Computed values

formula & symmetry & case & functional & remark & result \\
\hline
ordered Sn$_{0.5}$Si$_{0.5}$O$_{2}$ & F$\bar{4}$3m, No. 216 & - & PBE & - & shear modulus (VRH average) 24.15 GPa; isotropic Young's modulus in the Voigt–Reuss–Hill (VRH) scheme 66.94 GPa; elastic modulus C$_{11}$ 113.9 GPa; elastic modulus C$_{12}$ 90.06 GPa; elastic modulus C$_{44}$ 38.61 GPa \\
CrTaCN & Pmm2, No. 25 & - & SevenNet-0 (machine-learned potential) & without LO-TO splitting & ω$_{max}$(Γ) 575 1/cm \\
ZnGeSn$_{2}$P$_{4}$ & I$\bar{4}$, No. 82 & - & PBE & - & N(E) within ~0.2 eV of E$_{F}$ 0.464 states/eV per atom \\
SnPbBa$_{2}$F$_{8}$ & P4mm, No. 99 & - & PET-MAD-S 1.6+D3(BJ) (machine-learned potential) & - & min. optical phonon freq. at Γ (imag. as negative) 40.43 1/cm \\
Pd$_{3}$FeB$_{4}$ & Pm, No. 6 & - & PET-OMat-S (machine-learned potential) & - & atomic volume 10.0 Å3/atom \\
ordered Mg$_{0.5}$Zn$_{0.5}$Cl$_{2}$ & P2/m, No. 10 & - & LDA & - & electron effective mass 0.40 m₀ \\
CuBiCl4 & C2/m & - & LDA & - & atomic volume 23.4 Å3/atom \\
NiPtCoFe & Pmmm, No. 47 & (001) in-plane biaxial strain of +1.5%, no out-of-plane cell relaxation & SevenNet-l3i5 (machine-learned potential) & - & elastic strain energy 7.283 meV atom⁻¹; mean in-plane stress (negative in compression) 6.058 GPa \\